crystal & symmetry & case & method & remark & E$_f$ [eV] \\
\hline
TiNbCo4Al2 & P-4m2 & neutral Nb vacancy, 32-atom cell, from the pure elements & r²SCAN+rVV10 & doubtful & 1.36 \\